Computed values

[rev-vdW-DF2] Al(dmap)I adsorbed on Al-terminated Ni2Al3(10-11), dmap: 1-dimethylamino-2-propoxide: adsorbate Al–N bond length = 2.08 Å, longest C–N bond in the adsorbed species = 1.49 Å, adsorbate Al–I bond length = 2.67 Å
[rev-vdW-DF2] Al(dmap)Cl adsorbed on Al/Cu-terminated η2-CuAl(001) (axes b < c < a), dmap: 1-dimethylamino-2-propoxide: adsorbate Al–N bond length = 2.09 Å, longest C–N bond in the adsorbed species = 1.49 Å, adsorbate Al–Cl bond length = 2.26 Å